DFT results

* grain-boundary C in fcc Cu (Σ7 twist, (111) plane), one solute per 1.16 nm² of boundary area: RPBE (remark: the same calculation in r2SCAN missed its lab check) segregation energy from an interstitial site in bulk Cu (negative if bound) (most stable site) -0.46 eV
* In-Ga-Zn oxide (amorphous, 5:1:6 metal atomic ratio), O atom (bonded to 1 Ga and 3 Zn; 2.72 Å from the defect) at an O vacancy (charge 0; the missing O was bonded to 2 In and 1 Ga; nearest metals Ga at 1.5 Å, In at 1.8 Å, Zn at 3.2 Å, In at 3.3 Å and Zn at 3.4 Å): HSE06 on r2SCAN geometries (remark: such values missed their lab check; a learned potential made the glass; includes a lasting rearrangement of the glass) quadrupole coupling C_Q of ¹⁷O 4.25 MHz